| Formula | System | Method | Remark | Result |
|---|---|---|---|---|
| OH-terminated amorphous HfO2 (6.7 OH nm⁻²) | reaction O-H* + HfCp(NMe2)3 → O-Hf(C5H5)(NMe2)2* + HNMe2 (HfCp(NMe2)3 = (cyclopentadienyl)tris(dimethylamido)hafnium) at a full inhibitor layer of methanethiol (bound by MeSH + OH* → CH3S* + H2O; 3.3 per nm²), 1.19 nm² cell | HSE06-D3(BJ)//r²SCAN+rVV10 | not checked against measurements; a spectator ligand has slipped on or left its metal; one patch of a glass that a learned potential made; the top may be a constrained point on the way into the layer | transition-state energy (relative to the separated reactants) 0.56 eV; activation barrier (from the adsorbed state) 1.78 eV; shift of the transition-state energy by the inhibitor (inhibited less uninhibited surface, each at its best site) 2.31 eV |
| amorphous Si3N4, surface groups: 4.3 NH2/nm² + 4.3 NH/nm² | reaction [C6H3N3]H* + RuO4 → [C6H3N3]ORuO2(OH)* at a full inhibitor layer of benzotriazole (bound by benzotriazole + NH2* → C6H4N3* + NH3; 3.4 per nm²), 1.16 nm² cell | optB88-vdW//r²SCAN+rVV10 | not checked against measurements; its edge-sharing tetrahedra may be unusually reactive; one patch of a glass that a learned potential made; the slab has a lower form | transition-state energy (relative to the separated reactants) 0.20 eV; activation barrier (from the adsorbed state) 0.99 eV; reaction energy (from the separated reactants to the adsorbed products) -1.34 eV |
| OH-terminated amorphous SiO2 (4.1 OH nm⁻²) | reaction [C4H7O2]* + MoCl5 → Cl* + [C4H7O2]MoCl4 at a full inhibitor layer of butanoic acid (bound by nPrCOOH + OH* → C4H7O2* + H2O; 3.4 per nm²), 1.45 nm² cell | optB88-vdW//r²SCAN+rVV10 | not checked against measurements; an unconfirmed saddle; one patch of a glass that a learned potential made; the slab has a lower form | transition-state energy (relative to the separated reactants) 0.42 eV; activation barrier (from the adsorbed state) 1.85 eV |
| bare Ru(0001) | reaction Hf(MeCp)2Me(OMe) → C14H19HfO* + H* (by C-H scission; Hf(MeCp)2Me(OMe) = methoxo(methyl)bis(methylcyclopentadienyl)hafnium) at a full inhibitor layer of ethanol (bound by EtOH → C2H5O* + ½ H2; 5.7 per nm²), less one molecule per cell,, 1.57 nm² cell | optB88-vdW//r²SCAN+rVV10 | not checked against measurements; an unconfirmed saddle; the inhibitors move aside, over an unknown barrier | transition-state energy (relative to the separated reactants) 0.14 eV; activation barrier (from the adsorbed state) 0.98 eV; shift of the transition-state energy by the inhibitor (inhibited less uninhibited surface, each at its best site) 1.71 eV |
| clean W(110) surface | reaction Ru(tmm)(CO)3 → C7H5O3Ru* + H* (by C-H scission; Ru(tmm)(CO)3 = tricarbonyl(trimethylenemethane)ruthenium) at a full inhibitor layer of butanethiol (bound by BuSH → C4H9* + S* + ½ H2; 2.7 per nm²), 1.48 nm² cell | r²SCAN+rVV10 | not checked against measurements; an unconfirmed saddle; the inhibitors move aside, over an unknown barrier | transition-state energy (relative to the separated reactants) 0.58 eV; activation barrier (from the adsorbed state) 1.18 eV; shift of the transition-state energy by the inhibitor (inhibited less uninhibited surface, each at its best site) 6.36 eV |
| OH-terminated amorphous Al2O3 (7.2 OH nm⁻²) | reaction [C6H13S]* + MoO2Cl2 → Cl* + [C6H13S]MoO2Cl at a full inhibitor layer of hexanethiol (bound by HexSH + OH* → C6H13S* + H2O; 4.5 per nm²), less one molecule per cell,, 1.11 nm² cell | rev-vdW-DF2//r²SCAN+rVV10 | not checked against measurements; from a constrained structure, not a true saddle; one patch of a glass that a learned potential made; the products lie above the transition state; the slab has a lower form; the top may be a constrained point on the way into the layer | transition-state energy (relative to the separated reactants) 0.19 eV |